Computed values

Compound	Case	Method	Remark	Result
reaction MoF₅* + H* → MoF₄* + HF* on Mo/Si-terminated tetragonal MoSi₂(110)	-	harmonic transition-state theory on r2SCAN+rVV10//rev-vdW-DF2	the same calculation in rev-vdW-DF2 missed its lab check on barriers	log10 of the forward rate constant in s⁻¹ (200 °C, per site at unit coverages) -3.3; log10 of the forward rate constant in s⁻¹ (300 °C, per site at unit coverages) -0.5; log10 of the forward rate constant in s⁻¹ (400 °C, per site at unit coverages) 1.4; log10 of the backward rate constant in s⁻¹ (300 °C, per site at unit coverages) 1.6
reaction Ru(chd)(CO)3* → Ru(chd)(CO)2* + CO* on Ru(10-15)	chd: 1,3-cyclohexadiene	harmonic transition-state theory on rev-vdW-DF2	this method missed its lab check on barriers; the barrier may be far too high, as the path may not begin at the reactant's lowest pose; it probably has a faster way to split	log10 of the forward rate constant in s⁻¹ (200 °C) 7.4; log10 of the forward rate constant in s⁻¹ (300 °C) 8.2; log10 of the forward rate constant in s⁻¹ (400 °C) 8.7